Task: estimate the DFT (r2SCAN) result for RhAl (CsCl prototype), Σ5 (310)[001] symmetric tilt GB, Nb on Rh site (replacing Rh at the most compressed boundary site, coverage of one solute atom per 0.84 nm²) (remark: not checked against measurements).
Answer: E$_{seg}$ vs. substitutional solute in bulk RhAl (E$_{seg}$ < 0: segregation favored) 0.01 eV